Calculated properties

amorphous Zn63Sn22In15 oxide was studied in r²SCAN+rVV10 (remark: a learned potential made the glass), where its ion-clamped dielectric constant equals 4.32 and its zero-frequency dielectric constant equals 14.0.
amorphous Si68Al26B6 oxynitride with 45% N was studied in r²SCAN+rVV10 (remark: a learned potential made the glass), where its ion-clamped dielectric constant equals 3.11 and its zero-frequency dielectric constant equals 7.00.